Calculated properties

Compound	Space group	Case	Method	Remark	Phonon-limited basal-plane resistivity at 300 K [μΩ-cm]	ρ_c (phonon-limited, 300 K) [μΩ-cm]	Electron-phonon coupling constant λ	Electron MFP at 300 K [nm]
CuNiSn4	P4/mmm	-	r2SCAN meta-GGA	-	11.72	10.25	0.378	11.13
BaRhAg2	R3m	-	r2SCAN meta-GGA	-	8.802	55.77	0.194	14.09
HfZrMoPd	P4mm	-	r2SCAN meta-GGA	-	18.88	23.16	0.412	7.608
MgAg3	P63/mmc	lattice fixed to that of PdAg3	DFT (PBEsol)	-	3.241	2.331	0.149	35.95
SrNiCuSi	P63mc	-	r2SCAN meta-GGA	-	8.083	167.7	0.263	12.13
ZrCoGe2Si2	R3m	lattice fixed to that of TiCoGe2Si2	r2SCAN meta-GGA	-	19.97	13.86	0.266	11.56
ordered TiIn0.5Al0.5	I-4m2	-	r2SCAN meta-GGA	-	38.33	27.24	0.164	9.281
RuNi	P-3m1	-	DFT (PBEsol)	-	13.68	12.88	0.469	4.547
ordered Hf1.5Zr0.5CN	P-6m2	-	r2SCAN meta-GGA	-	41.83	24.02	0.507	5.994
ordered TaW0.5Mo0.5C2	P3m1	lattice fixed to that of Ta2WMoN4	r2SCAN meta-GGA	doubtful	58.99	175.7	1.500	1.445
YPd2Al	P63/mmc	-	DFT (PBEsol)	-	13.65	23.52	0.360	8.079
CdZr	P4/nmm	-	r2SCAN meta-GGA	-	27.02	41.14	0.678	6.565